Calculated properties

At the r2SCAN meta-GGA level, the (311) surface of PtIn2 (Fm-3m) (3.8 Å film) shows a surface energy γ of 1.1 J m⁻².
According to DFT (PBEsol), La₄SiP₂Se (P1̄, triclinic) has a DOS within ~0.4 eV of E_F of 0.360 states/eV per atom.
At the HSE06 hybrid DFT level, Pb₇S₂Te₅ (P1̄, triclinic) shows a computed widest DOS gap near the Fermi level E_F of 1.019 eV and a computed HOMO-LUMO energy gap ΔE_HL of 1.019 eV.
According to HISS, nickel incorporated on the platinum sublattice (Ni_Pt) (next to 2 Pt, 4 Si, 4 Ti and 2 Zr) in ZrTiPt₂Si₂ (Pmc2₁, orthorhombic) (1 of 8 replaced) (remark: doubtful: the average over energy may be far from the value at the Fermi level itself, and can even change the other way) has a DOS within ~0.4 eV of E_F of 0.158 states/eV per atom.
At the AM05 level, the (110) surface plane of Ti₂CoGa (P4/mmm, tetragonal) (film thickness 7.8 Å) (remark: doubtful: it includes the strain energy of another functional's geometry) shows a surface energy γ of 1.9 J m⁻².
According to DFT (PBEsol), Sc substituting for Pt (11-fold site) in Pt2Si (P31m) (1 in 18) has an a-axis lattice constant of 6.469 angstrom, a cell parameter along the c axis of 3.633 angstrom, a ⟨d⟩ from the doped site to its 11 NNs of 2.873 angstrom and a volume change per atom of 1.185 %.
According to DFT (PBEsol), Mg₂Pd₃Cu₃ (Pmmm, orthorhombic) has a DOS within ~0.4 eV of E_F of 0.255 states/eV per atom.
According to r²SCAN+D3(BJ), neutral interstitial oxygen (Oᵢ) in Cd₂GeSe₄ (I4̄, tetragonal) (periodic cell with 35 atoms) has a computed widest DOS gap near the Fermi level E_F of 1.456 eV and a computed HOMO-LUMO energy gap ΔE_HL of 1.456 eV.
According to HSEsol, the (110) surface of WMoGe4 (P4/mmm) (11.7 Å film) has a work function φ of 4.3 eV.
At the DFT (PBEsol) level, calcium incorporated on the yttrium sublattice (Ca_Y) (site 1 of 3) in Y₃Sc₂In₂N₇ (R3m, rhombohedral) (1 of 9 replaced) shows an energy of substitution of 2.3 eV.
At the PBEsol+DMFT level, ruthenium incorporated on the indium sublattice (Ru_In) (site 3 of 4) in In₄NP₂As (P1, triclinic) (1 of 16 replaced) shows a largest long-lived d-shell local moment in the paramagnetic state of 0.096 Bohr magnetons and a largest unscreened (instantaneous) d-shell local moment of 1.459 Bohr magnetons.
According to r2SCAN meta-GGA, a neutral vacancy on the carbon sublattice (V_C) (site 3 of 8) in HfSiC₂ (P3m1, trigonal) (supercell size: 48 atoms, reference: pure elements) has an energy of formation of 3.5 eV.
At the MACE-MPA-0 (machine-learned potential) level, niobium incorporated on the copper sublattice (Nb_Cu) in CuBC₄N₄ (copper(I) tetracyanoborate) (P4̄3m, cubic) (1 of 4 replaced) shows an energy of substitution of -0.5 eV.
According to DFT-LDA, the (010) surface plane of Zr₄Co (Ibam, orthorhombic) (film thickness 6.3 Å) has a computed band gap E_g of 0.0 eV.
At the DFT (PBEsol) level, the (001) surface plane of RuN₂ (ruthenium dinitride) (Pnnm, orthorhombic) (film thickness 4.0 Å) shows a DOS within ~0.2 eV of E_F of 0.527 states/eV per atom.
At the PBEsol+DMFT level, Co substituting for Cr in CrAu6In (P4/mmm) (1 in 4) (remark: not the ground state) shows a largest long-lived d-shell local moment in the paramagnetic state of 4.520 Bohr magnetons and a largest unscreened (instantaneous) d-shell local moment of 4.577 Bohr magnetons.
At the r2SCAN meta-GGA level, phosphorus incorporated on the sulfur sublattice (P_S) (next to 1 Cd and 3 Mg) in Mg₃Cd₄S₄Se₃ (P1, triclinic) (1 of 8 replaced) shows an energy of substitution of 3.2 eV.
According to r2SCAN meta-GGA, gold incorporated on the palladium sublattice (Au_Pd) (site 3 of 3) in La₂Pd₄GaAs₃ (C222, orthorhombic) (1 of 12 replaced) has an energy of substitution of 0.7 eV.
According to MGGAC, the (101) surface plane of CsRu₂As₂ (I4/mmm, tetragonal) (film thickness 7.7 Å) has a DOS within ~0.2 eV of E_F of 0.686 states/eV per atom.
According to PET-OMat-S (machine-learned potential), the (010) surface plane of MgSc₅Se₆ (C2/m, monoclinic) (film thickness 5.7 Å) has a surface energy γ of 0.8 J m⁻².
According to MACE-MPA-0 (machine-learned potential), Y3RhAgPdGa3 (P-6) has an E_f of -0.8 eV/atom.
At the M06-2X level, CdHg₄S₄Se (Imm2, orthorhombic) shows a computed band gap E_g of 2.7 eV.
At the PET-OMat-S (machine-learned potential) level, Ti₅MnRh₄ (P4/mmm, tetragonal) shows a lowest optical phonon frequency at Γ (imaginary shown as negative) of 45.19 cm⁻¹.
According to DFT (PBEsol), the (001) surface plane of Lu₅Ir₂ (C2/c, monoclinic) (film thickness 3.5 Å) has a work function φ of 2.8 eV.